Calculated properties

Crystal, Theory, Remark, Reaction energy (each species adsorbed separately) [eV]
AlF2* dissociation to AlF* + F* at the (100) surface of rhodium, r2SCAN+rVV10//rev-vdW-DF2, this method puts whole depositions too far uphill, 0.41